Formula  Symmetry  Case  Method  Result
Fe4Pt  I4/m  (110) surface, 9.2 Å film  PBEsol+DMFT  maximum long-time d-shell magnetic moment in the paramagnetic phase 2.811 Bohr magnetons; largest unscreened (instantaneous) d-shell local moment 2.925 Bohr magnetons
ScFe4As2  P42/mnm  (100) surface, 10.4 Å film  PBEsol+DMFT  maximum long-time d-shell magnetic moment in the paramagnetic phase 2.293 Bohr magnetons; largest unscreened (instantaneous) d-shell local moment 2.599 Bohr magnetons
PtNiSn2  P4mm  -  PBEsol+DMFT  maximum long-time d-shell magnetic moment in the paramagnetic phase 0.048 Bohr magnetons; largest unscreened (instantaneous) d-shell local moment 0.961 Bohr magnetons; quasiparticle mass enhancement 1.143
HfMn2P2  -  (100) surface slab, roughly 8 angstroms thick, using the ordered phase's crystallographic axes  PBEsol+DMFT  maximum long-time d-shell magnetic moment in the paramagnetic phase 1.800 Bohr magnetons; largest unscreened (instantaneous) d-shell local moment 2.530 Bohr magnetons; quasiparticle mass enhancement 2.761
Ti2W2C3  R3m  -  PBEsol+DMFT  maximum long-time d-shell magnetic moment in the paramagnetic phase 0.078 Bohr magnetons; largest unscreened (instantaneous) d-shell local moment 1.537 Bohr magnetons
TiAu2  I4/mmm  Sc substituting for Ti, 1 in 9  PBEsol+DMFT  maximum long-time d-shell magnetic moment in the paramagnetic phase 0.449 Bohr magnetons; largest unscreened (instantaneous) d-shell local moment 1.690 Bohr magnetons
H2MnPCO6  C2/m  Mn-site Cd, 1-in-4 replacement  PBEsol+DMFT  maximum long-time d-shell magnetic moment in the paramagnetic phase 4.886 Bohr magnetons; largest unscreened (instantaneous) d-shell local moment 4.897 Bohr magnetons
Mo3VSe3Te5  P3m1  Mo-site Cr (site 2 of 3), 1-in-9 replacement  PBEsol+DMFT  maximum long-time d-shell magnetic moment in the paramagnetic phase 0.797 Bohr magnetons; largest unscreened (instantaneous) d-shell local moment 2.198 Bohr magnetons